{"compound": "monoclinic Ca2HoTaO6", "space_group": "P21/c", "method": "r2SCAN", "remark": "4f levels left out", "E_hull [meV atom⁻¹]": 0.0, "density ρ [g/cc]": 6.68, "formation energy E_f calculated with spin–orbit coupling (SOC) [eV per atom]": -3.482}